Calculated properties

Q: What does B3LYP-D4/C-PCM give for the fourth transition state (TS4) of F⁻ attack on the Si-Ge bond of the SiGe model cluster SiF3-Ge(SiH3)3 in water (3 further explicit waters, etchant at 1 mol/L, associative path; at this point: H transfer)?
A: The Si-Ge distance (bond to the leaving group) is 5.270 Å and the magnitude of the imaginary frequency is 364 cm-1.

Q: What does B3LYP-D4/C-PCM give for the first intermediate in the aqueous cleavage of the Si-Ge bond of Si(GeH3)(OH)F-GeH3 (a cluster model of SiGe) by F⁻ (3 further explicit waters, etchant at 1 mol/L, associative path; at this point: adduct)?
A: The Si-Ge distance (bond to the leaving group) is 2.404 Å.

Task: estimate the B3LYP-D4/C-PCM result for the second intermediate (Int2) for HF2⁻ attack on Si(GeH3)(OH)F-GeH3 (a cluster representing SiGe) leading to Si–Ge bond rupture in water (3 further explicit waters, etchant at 1 mol/L, associative path; at this point: with the bond broken and a new group on the center).
Answer: Si-Ge distance (bond to the leaving group) 4.164 Å

Q: What does B3LYP-D4/C-PCM give for TS1 (aqueous Si–Ge cleavage by OH⁻, Si(OH)2F-GeH3 cluster model of SiGe) (3 further explicit waters, etchant at 1 mol/L, associative path; at this point: Si-O forms)?
A: The Si-Ge distance (bond to the leaving group) is 2.376 Å, the magnitude of the imaginary frequency is 81 cm-1, the Si-O distance (forming bond) is 2.561 Å and the angle between the forming bond and the bond to the leaving group is 78 degrees.

Q: What does B3LYP-D4/C-PCM give for TS3 for Si–Ge cleavage by HF in the SiGe cluster model SiF3-Ge(GeH3)3 in aqueous solution (3 further explicit waters, etchant at 1 mol/L, associative path; at this point: Si-O forms and H transfer)?
A: The Si-Ge distance (bond to the leaving group) is 4.211 Å, the magnitude of the imaginary frequency is 930 cm-1, the Si-O distance (forming bond) is 2.036 Å and the angle between the forming bond and the bond to the leaving group is 89 degrees.

Task: estimate the B3LYP-D4/C-PCM result for the first transition state in the aqueous oxidation of the Si-Ge bond of Si(OH)3-GeH3 (a cluster model of SiGe) by H2O2 with HCl (3 further explicit waters, etchant at 1 mol/L, its parts already together, multistep oxidation; at this point: Si-O forms and 2 H transfers).
Answer: Si-Ge distance (bond to the leaving group) 2.401 Å, magnitude of the imaginary frequency 410 cm-1, Si-O distance (forming bond) 1.904 Å and angle between the forming bond and the bond to the leaving group 86 degrees

Task: estimate the B3LYP-D4/C-PCM result for the second transition state in the aqueous oxidation of the Si-Ge bond of SiH(OH)2-GeH3 (a cluster model of SiGe) by H2O2 with F⁻ (3 further explicit waters, etchant at 1 mol/L, its parts already together, multistep oxidation; at this point: Si-Ge breaks).
Answer: Si-Ge distance (bond to the leaving group) 3.133 Å and magnitude of the imaginary frequency 83 cm-1

Q: What does B3LYP-D4/C-PCM give for the intermediate in the aqueous oxidation of the Si-Ge bond of SiH(GeH3)2-GeH3 (a cluster model of SiGe) by H2O2 with NH3 (3 further explicit waters, etchant at 1 mol/L, its parts already together, multistep oxidation; at this point: adduct)?
A: The Si-Ge distance (bond to the leaving group) is 2.408 Å, the Si-O distance (new bond) is 1.903 Å and the angle between the new bond and the bond to the leaving group is 86 degrees.

Task: estimate the B3LYP-D4/C-PCM result for the second intermediate in the aqueous cleavage of the Si-Ge bond of SiH2(OH)-GeH3 (a cluster model of SiGe) by water (helped by NH3) (3 further explicit waters, etchant at 1 mol/L, associative path; at this point: with the bond broken and a new group on the center).
Answer: Si-Ge distance (bond to the leaving group) 4.207 Å

Q: What does B3LYP-D4/C-PCM give for the third transition state in the aqueous cleavage of the Si-Ge bond of Si(OH)-Ge at a corner of a ten-atom cage cut from silicon and capped with H, as on a (111) face, with Si elsewhere (a cluster model of SiGe) by F⁻ (3 further explicit waters, etchant at 1 mol/L, associative path; at this point: H transfer)?
A: The Si-Ge distance (bond to the leaving group) is 4.111 Å and the magnitude of the imaginary frequency is 1440 cm-1.

Task: estimate the B3LYP-D4/C-PCM result for the Si-Ge bond oxidation intermediate of Si(GeH3)(SiH3)(OH)-GeH3 (cluster model of SiGe) with H2O2 in aqueous solution (3 further explicit waters, etchant at 1 mol/L, multistep oxidation; at this point: adduct).
Answer: Si-Ge distance (bond to the leaving group) 2.541 Å

Task: estimate the B3LYP-D4/C-PCM result for the first transition state in the aqueous oxidation of the Si-Ge bond of SiH3-GeH3 (a cluster model of SiGe) by H2O2 with HF (3 further explicit waters, etchant at 1 mol/L, its parts already together, multistep oxidation; at this point: Si-O forms and 4 H transfers).
Answer: Si-Ge distance (bond to the leaving group) 2.513 Å, magnitude of the imaginary frequency 468 cm-1, Si-O distance (forming bond) 1.943 Å and angle between the forming bond and the bond to the leaving group 174 degrees

Q: What does B3LYP-D4/C-PCM give for the first transition state in the aqueous oxidation of the Si-Ge bond of Si(OH)2-Ge on an edge of a ten-atom cage cut from silicon and capped with H, as on a (100) face, with Si elsewhere (a cluster model of SiGe) by HO2⁻ (3 further explicit waters, etchant at 1 mol/L, multistep oxidation; at this point: Si-O forms)?
A: The Si-Ge distance (bond to the leaving group) is 2.425 Å, the magnitude of the imaginary frequency is 59 cm-1, the Si-O distance (forming bond) is 2.561 Å and the angle between the forming bond and the bond to the leaving group is 174 degrees.

Q: What does B3LYP-D4/C-PCM give for the intermediate in the aqueous oxidation of the Si-Ge bond of Si(OH)3-GeH3 (a cluster model of SiGe) by H2O2 with NH3 (3 further explicit waters, etchant at 1 mol/L, its parts already together, multistep oxidation; at this point: adduct)?
A: The Si-Ge distance (bond to the leaving group) is 2.428 Å.

Q: What does B3LYP-D4/C-PCM give for TS1 (aqueous Si–Ge cleavage by HF2⁻, Si(OH)F2-GeH3 cluster model of SiGe) (3 further explicit waters, etchant at 1 mol/L, associative path; at this point: Si-F forms)?
A: The Si-Ge distance (bond to the leaving group) is 2.375 Å, the magnitude of the imaginary frequency is 139 cm-1, the Si-F distance (forming bond) is 2.262 Å and the angle between the forming bond and the bond to the leaving group is 78 degrees.

Q: What does B3LYP-D4/C-PCM give for the second transition state in the aqueous oxidation of the Si-Ge bond of SiH2-Ge on an edge of a ten-atom cage cut from silicon and capped with H, as on a (100) face, with Si elsewhere (a cluster model of SiGe) by H2O2 (3 further explicit waters, etchant at 1 mol/L, multistep oxidation; at this point: Ge-O forms, Si-Ge breaks, O-O breaks and 2 H transfers)?
A: The Si-Ge distance (bond to the leaving group) is 2.560 Å and the magnitude of the imaginary frequency is 383 cm-1.

Q: What does B3LYP-D4/C-PCM give for the third transition state in the aqueous cleavage of the Si-Ge bond of Si(OH)2F-GeH3 (a cluster model of SiGe) by HF (3 further explicit waters, etchant at 1 mol/L, associative path; at this point: 2 H transfers)?
A: The Si-Ge distance (bond to the leaving group) is 4.121 Å and the magnitude of the imaginary frequency is 665 cm-1.